DD-r²SCANH with spin-orbit coupling run on NbBr4 (C2/m, monoclinic) finished: calculated VBM–CBM gap = 2.3 eV